DFT results

We ran r2SCAN on Bi10 La6 Nb1 Ti1 (No. 162) and found that its cell parameter a is 9.832 Å, its unit-cell parameter c is 6.459 Å, its density is 9.410 g/cm^3, its average nearest-neighbor distance ⟨d$_{NN}$⟩ is 3.132 Å, its shortest Bi–neighbor distance in the first coordination shell is 2.957 Å and its d$_{max}$ from Bi to its first coordination shell is 3.606 Å.
When Co3 Cu3 Sn2 (No. 6) is calculated with PBEsol, the cell parameter a is 4.374 Å, the unit-cell parameter b is 4.237 Å, the unit-cell parameter c is 5.542 Å, the density is 9.779 g/cm^3, the average nearest-neighbor distance ⟨d$_{NN}$⟩ is 2.525 Å and the β angle of the conventional unit cell is 90.05 °.